Simulation summary

[PBEsol] InGaAlSb₂As [#5]: mean interatomic distance between antimony and its 4 nearest neighbouring atoms = 2.694 Å, mean interatomic distance between arsenic and its 4 nearest neighbouring atoms = 2.563 Å
[PBE] GaAlSbAs [#8]: mean interatomic distance between antimony and its 4 nearest neighbouring atoms = 2.664 Å, mean interatomic distance between arsenic and its 4 nearest neighbouring atoms = 2.518 Å
[PBE] In₂Ga₂PSb₂As [#1]: mean interatomic distance between antimony and its 4 nearest neighbouring atoms = 2.765 Å
[PBEsol] GaAl5Sb3As3 [Pm]: mean interatomic distance between antimony and its 4 nearest neighbouring atoms = 2.630 Å, mean interatomic distance between arsenic and its 4 nearest neighbouring atoms = 2.500 Å
[PBE] gallium aluminum antimonide GaAlSb₂ [#8]: mean interatomic distance between antimony and its 4 nearest neighbouring atoms = 2.691 Å
[r2SCAN] indium gallium aluminum antimonide In₂Ga₃AlSb₆ [#8]: mean interatomic distance between antimony and its 4 nearest neighbouring atoms = 2.722 Å
[r2SCAN] indium gallium aluminum antimonide In₂GaAl₃Sb₆ [#8]: mean interatomic distance between antimony and its 4 nearest neighbouring atoms = 2.728 Å
[PBEsol] aluminum indium gallium antimonide AlInGa₂Sb₄ [#6]: mean interatomic distance between antimony and its 4 nearest neighbouring atoms = 2.699 Å